Computed values

GW (G₀W₀@HSE06) predicts that cubic Li2HgSe (Fm-3m) has a calculated smallest direct gap of 0.153 eV.
r2SCAN predicts that tetragonal K2SrSnTe4 (I-42m) (+0.75% uniaxial strain parallel to [100]) has a calculated smallest direct gap of 1.304 eV.
Experimentally, Bi2Te2Se (R-3m) has a band gap of 0.3 eV (n-type). r2SCAN+D4 predicts that tetradymite-type Bi2Te2Se (R-3m) (+5.4% shear strain between [11-20] and [1-100]) has a calculated smallest direct gap of 0.469 eV.
r2SCAN gives Al6WO12 (R-3) (at 6 GPa) a calculated smallest direct gap of 3.702 eV.